{"formula": "orthorhombic CdSiPBi", "sg": "I2_12_12_1", "xc": "PBEsol", "theoretical energy gap [eV]": 0.00}
{"formula": "orthorhombic PtTiSi", "sg": "Pnma", "xc": "mBEEF", "theoretical energy gap [eV]": 0.00}
{"formula": "monoclinic Al4N3P", "sg": "Cm", "case": "shear strain of +2.25% between the [010] and [100] directions", "xc": "HSE06", "theoretical energy gap [eV]": 1.20}
{"formula": "Ca4AsSe2Cl", "sg": "I4/mmm", "xc": "HSE06", "theoretical energy gap [eV]": 2.30}
{"formula": "Cu2PbSe2Te", "sg": "Imm2", "xc": "HSE06", "theoretical energy gap [eV]": 0.00}
{"formula": "Al3GaGeAs2Se", "sg": "Cm", "xc": "evGW0@r2SCAN", "theoretical energy gap [eV]": 1.90}
{"formula": "monoclinic SnZrHfS6", "sg": "Cm", "xc": "r2SCAN+D3(BJ)", "theoretical energy gap [eV]": 0.99}
{"formula": "monoclinic Nb3TaP2N2", "sg": "Cm", "xc": "HSE06", "theoretical energy gap [eV]": 0.00}
{"formula": "monoclinic Ta6O", "sg": "C2/m", "case": "ε_biax = -2.4% in the (001) plane", "xc": "HSE12s+SOC", "theoretical energy gap [eV]": 0.00}
{"formula": "Ta2AlC", "sg": "Cm", "xc": "HSE03", "theoretical energy gap [eV]": 0.00, "measured": "Ta2AlC (211 MAX phase, P63/mmc): band gap = 0 eV (a metal, no gap)"}
{"formula": "tetragonal Ga6P2As3Sb", "sg": "P-4m2", "case": "ε_biax = +3% in the (001) plane", "xc": "HSE06", "theoretical energy gap [eV]": 1.05}
{"formula": "orthorhombic PbSn2SiO8", "sg": "Cmmm", "case": "using the Sn2GeSiO8 cell parameters", "xc": "TASK", "theoretical energy gap [eV]": 2.76}
{"formula": "cubic FePd7", "sg": "Fm-3m", "xc": "r2SCAN+rVV10", "theoretical energy gap [eV]": 0.00}
{"formula": "hexagonal La2Se2HF", "sg": "P-6m2", "xc": "HSE06", "theoretical energy gap [eV]": 2.67}
{"formula": "YCuSeTe", "sg": "R-3m", "case": "on the lattice of LaCuSeTe", "xc": "GW (G0W0@r2SCAN)", "theoretical energy gap [eV]": 1.37}
{"formula": "orthorhombic RuNbTaN3", "sg": "Amm2", "xc": "HSE06", "theoretical energy gap [eV]": 0.00}
{"formula": "Ca3N2", "sg": "P63/mmc", "xc": "r2SCAN50", "theoretical energy gap [eV]": 4.01, "measured": "Ca3N2 (α, anti-bixbyite, Ia-3): band gap = 1.55 eV"}
{"formula": "trigonal Ta2BaS6", "sg": "P-31m", "xc": "TPSS", "theoretical energy gap [eV]": 1.47}
{"formula": "cubic CaSrCs2I6", "sg": "Fm-3m", "xc": "r2SCAN", "theoretical energy gap [eV]": 4.36}
{"formula": "orthorhombic Mo3W", "sg": "Immm", "case": "using the TiMo3 cell parameters", "xc": "mBEEF", "theoretical energy gap [eV]": 0.00}
{"formula": "monoclinic Ca5B3O9F", "sg": "Cm", "case": "2 GPa", "xc": "HSE06", "theoretical energy gap [eV]": 6.17}
{"formula": "tetragonal Na4Fr4Te3Se", "sg": "I4mm", "case": "+2% strain applied along the [110] axis", "xc": "HISS", "theoretical energy gap [eV]": 2.70}
{"formula": "monoclinic Mg2Li2RbCsO4", "sg": "Cm", "xc": "r2SCAN+D3(BJ)-ATM", "theoretical energy gap [eV]": 4.03}
{"formula": "ScZrGa", "sg": "I4mm", "case": "on the lattice of ScZrAl", "xc": "OFR2", "theoretical energy gap [eV]": 0.00}